Computed values

When RbLiTe in #129 is calculated with HISS, the theoretical maximum gap around the Fermi energy is 3.425 eV and the theoretical HOMO-LUMO energy gap ΔEHL is 3.425 eV.
When Fe7Ga3 in C2/m is calculated with PET-OMat-S (machine-learned potential), the B0 is 120 GPa.
We ran r²SCAN on Zr2TiN in #71 and found that its DOS within ~0.2 eV of EF is 0.651 states/eV per atom and its mean carrier speed at the Fermi energy is 3.143 10⁵ m/s.
When the point defect Ni_Pd (site 1 of 7) in Pd13Au3 in #38 (1-in-26 replacement) is calculated with HISS (remark: doubtful), the spin polarization around the Fermi energy is -62.06 % and the cell spin magnetic moment is 10.51 μ_B.